Within HSE06, In2Ga2Sb3As [P4mm, #99] (remark: doubtful: the cell and its end members may not have kept one structure) is found to have a ΔH_mix relative to InGaSb2 (P4/nmm) and InGaAs2 (P4/nmm) of 12.16 meV/atom.